| formula | symmetry | method | result |
|---|---|---|---|
| ZrNb3Mn8 | Cm, no. 8 | r2SCAN meta-GGA | Zr 4d PDOS per atom integrated over occupied states 3.2; zirconium 4d band centre (filled states only, Fermi level at zero) -2.00 eV; Nb 4d PDOS per atom integrated over occupied states 4.4; niobium 4d band centre (filled states only, Fermi level at zero) -1.87 eV; Mn 3d PDOS per atom integrated over occupied states 5.7; manganese 3d band centre (filled states only, Fermi level at zero) -2.81 eV |
| C10H20MnO12 | P-1 | r2SCAN+U+rVV10 | Mn 3d PDOS per atom integrated over occupied states 5.2; DOS-weighted average of E − E_VBM over occupied Mn 3d states -2.23 eV; H 1s PDOS per atom integrated over occupied states 0.5; DOS-weighted average of E − E_VBM over occupied H 1s states -7.23 eV; C 2p PDOS per atom integrated over occupied states 2.5; DOS-weighted average of E − E_VBM over occupied C 2p states -5.69 eV |
| WO2F2 | Pmc2_1, no. 26 | r2SCAN+rVV10 | W 5d PDOS per atom integrated over occupied states 2.9; DOS-weighted average of E − E_VBM over occupied W 5d states -4.56 eV; O 2p PDOS per atom integrated over occupied states 4.8; DOS-weighted average of E − E_VBM over occupied O 2p states -2.65 eV; F 2p PDOS per atom integrated over occupied states 5.4; DOS-weighted average of E − E_VBM over occupied F 2p states -3.20 eV |
| Y6Ag5Al | Cmmm, no. 65 | r2SCAN meta-GGA | Y 4d PDOS per atom integrated over occupied states 2.1; yttrium 4d band centre (filled states only, Fermi level at zero) -1.95 eV; Ag 4d PDOS per atom integrated over occupied states 9.7; silver 4d band centre (filled states only, Fermi level at zero) -5.25 eV; Al 3p PDOS per atom integrated over occupied states 2.6; aluminum 3p band centre (filled states only, Fermi level at zero) -1.84 eV |
| Mn5B2As | I4/mcm, no. 140 | r2SCAN meta-GGA | Mn 3d PDOS per atom integrated over occupied states 5.8; manganese 3d band centre (filled states only, Fermi level at zero) -2.40 eV; B 2p PDOS per atom integrated over occupied states 2.8; boron 2p band centre (filled states only, Fermi level at zero) -4.50 eV; As 4s PDOS per atom integrated over occupied states 1.5; arsenic 4s band centre (filled states only, Fermi level at zero) -12.98 eV |
| La3Ni2PtSn3 | P-62m, no. 189 | r2SCAN meta-GGA | La 5d PDOS per atom integrated over occupied states 2.3; lanthanum 5d band centre (filled states only, Fermi level at zero) -2.48 eV; La 4f PDOS per atom integrated over occupied states 0.2; lanthanum 4f band centre (filled states only, Fermi level at zero) -1.74 eV; Ni 3d PDOS per atom integrated over occupied states 8.9; nickel 3d band centre (filled states only, Fermi level at zero) -1.83 eV |
| Sc6CuIn5 | Cmmm, no. 65 | r2SCAN meta-GGA | Sc 3d PDOS per atom integrated over occupied states 1.9; scandium 3d band centre (filled states only, Fermi level at zero) -1.42 eV; Cu 3d PDOS per atom integrated over occupied states 9.7; copper 3d band centre (filled states only, Fermi level at zero) -2.80 eV; In 5s PDOS per atom integrated over occupied states 1.2; indium 5s band centre (filled states only, Fermi level at zero) -5.91 eV |
| CaGa | I4/mmm, no. 139 | r2SCAN meta-GGA | Ga 4s PDOS per atom integrated over occupied states 1.4; gallium 4s band centre (filled states only, Fermi level at zero) -5.88 eV; Ga 4p PDOS per atom integrated over occupied states 2.8; gallium 4p band centre (filled states only, Fermi level at zero) -1.72 eV |
| MnFeNi6 | P4/mmm, no. 123 | r2SCAN meta-GGA | Mn 3d PDOS per atom integrated over occupied states 5.7; manganese 3d band centre (filled states only, Fermi level at zero) -2.65 eV; Fe 3d PDOS per atom integrated over occupied states 6.6; iron 3d band centre (filled states only, Fermi level at zero) -3.68 eV; Ni 3d PDOS per atom integrated over occupied states 8.8; nickel 3d band centre (filled states only, Fermi level at zero) -2.34 eV |
| BaAgAu2In | I-4m2, no. 119 | r2SCAN meta-GGA | Ba 5p PDOS per atom integrated over occupied states 6.0; barium 5p band centre (filled states only, Fermi level at zero) -13.72 eV; Ag 4d PDOS per atom integrated over occupied states 9.9; silver 4d band centre (filled states only, Fermi level at zero) -4.66 eV; Au 5d PDOS per atom integrated over occupied states 9.7; gold 5d band centre (filled states only, Fermi level at zero) -4.53 eV |
| Sr2Zn3In4Sn | P-4m2 | r2SCAN meta-GGA | Sn 5s PDOS per atom integrated over occupied states 1.4; tin 5s band centre (filled states only, Fermi level at zero) -7.71 eV; Sn 5p PDOS per atom integrated over occupied states 2.9; tin 5p band centre (filled states only, Fermi level at zero) -3.38 eV |
| Pb5Zr3Ti2O15 | Cmm2 | r2SCAN meta-GGA | Pb 6s PDOS per atom integrated over occupied states 1.8; DOS-weighted average of E − E_VBM over occupied Pb 6s states -5.69 eV; Pb 6p PDOS per atom integrated over occupied states 0.9; DOS-weighted average of E − E_VBM over occupied Pb 6p states -3.20 eV; Zr 4d PDOS per atom integrated over occupied states 1.8; DOS-weighted average of E − E_VBM over occupied Zr 4d states -3.43 eV |
| Tl2BaWF8 | P-1, no. 2 | r2SCAN+U | W 5d PDOS per atom integrated over occupied states 3.3; DOS-weighted average of E − E_VBM over occupied W 5d states -3.87 eV; F 2p PDOS per atom integrated over occupied states 5.6; DOS-weighted average of E − E_VBM over occupied F 2p states -4.45 eV |
| ZrPSe | Immm, no. 71 | r2SCAN meta-GGA | Zr 4d PDOS per atom integrated over occupied states 2.9; P 3p PDOS per atom integrated over occupied states 3.6; phosphorus 3p band centre (filled states only, Fermi level at zero) -2.86 eV; Se 4p PDOS per atom integrated over occupied states 4.5; selenium 4p band centre (filled states only, Fermi level at zero) -2.94 eV |
| C12H9BBr6MoN4O2 | P-1, no. 2 | r2SCAN+rVV10 | O 2p PDOS per atom integrated over occupied states 4.5; DOS-weighted average of E − E_VBM over occupied O 2p states -5.91 eV; N 2p PDOS per atom integrated over occupied states 3.3; DOS-weighted average of E − E_VBM over occupied N 2p states -6.05 eV; H 1s PDOS per atom integrated over occupied states 0.7; DOS-weighted average of E − E_VBM over occupied H 1s states -5.13 eV |
| RbCd2InBr6 | C2/c, no. 15 | r2SCAN+rVV10 | Rb 4p PDOS per atom integrated over occupied states 6.0; DOS-weighted average of E − E_VBM over occupied Rb 4p states -10.30 eV; Cd 4d PDOS per atom integrated over occupied states 10; DOS-weighted average of E − E_VBM over occupied Cd 4d states -8.28 eV; In 5s PDOS per atom integrated over occupied states 1.9; DOS-weighted average of E − E_VBM over occupied In 5s states -2.34 eV |
| V4ZnGeC2 | P-6m2, no. 187 | r2SCAN meta-GGA | Ge 4p PDOS per atom integrated over occupied states 2.9; germanium 4p band centre (filled states only, Fermi level at zero) -4.08 eV; C 2p PDOS per atom integrated over occupied states 3.3; carbon 2p band centre (filled states only, Fermi level at zero) -4.67 eV |
| Ta2Co2RuIrZn2 | P-4m2, no. 115 | r2SCAN meta-GGA | Ir 5d PDOS per atom integrated over occupied states 8.1; iridium 5d band centre (filled states only, Fermi level at zero) -3.53 eV; Zn 3d PDOS per atom integrated over occupied states 9.9; zinc 3d band centre (filled states only, Fermi level at zero) -7.24 eV |
| RbYSnS3 | Pnma, no. 62 | r2SCAN+rVV10 | S 3p PDOS per atom integrated over occupied states 4.8; DOS-weighted average of E − E_VBM over occupied S 3p states -2.64 eV |
| Sr3Pd4Sb4 | Pmmm, no. 47 | r2SCAN+rVV10 | Pd 4d PDOS per atom integrated over occupied states 9.5; palladium 4d band centre (filled states only, Fermi level at zero) -2.91 eV; Sb 5s PDOS per atom integrated over occupied states 1.6; antimony 5s band centre (filled states only, Fermi level at zero) -9.69 eV; Sb 5p PDOS per atom integrated over occupied states 3.9; antimony 5p band centre (filled states only, Fermi level at zero) -2.93 eV |
| La2CuAg2 | Amm2, no. 38 | r2SCAN meta-GGA | Ag 4d PDOS per atom integrated over occupied states 9.7; silver 4d band centre (filled states only, Fermi level at zero) -5.23 eV |
| La5Ge2Bi | I4/mcm | r2SCAN meta-GGA | La 5d PDOS per atom integrated over occupied states 2.1; lanthanum 5d band centre (filled states only, Fermi level at zero) -1.61 eV; La 4f PDOS per atom integrated over occupied states 0.1; lanthanum 4f band centre (filled states only, Fermi level at zero) -1.23 eV; Ge 4s PDOS per atom integrated over occupied states 1.4; germanium 4s band centre (filled states only, Fermi level at zero) -7.86 eV |
| Mg2NiPd | P4/mmm | r2SCAN meta-GGA | Ni 3d PDOS per atom integrated over occupied states 9.1; nickel 3d band centre (filled states only, Fermi level at zero) -1.50 eV; Pd 4d PDOS per atom integrated over occupied states 9.6; palladium 4d band centre (filled states only, Fermi level at zero) -3.55 eV |
| PdRh3Se8 | C2/m, no. 12 | r2SCAN+rVV10 | Pd 4d PDOS per atom integrated over occupied states 8.7; palladium 4d band centre (filled states only, Fermi level at zero) -3.72 eV; Rh 4d PDOS per atom integrated over occupied states 7.9; rhodium 4d band centre (filled states only, Fermi level at zero) -2.55 eV; Se 4p PDOS per atom integrated over occupied states 4.2; selenium 4p band centre (filled states only, Fermi level at zero) -3.27 eV |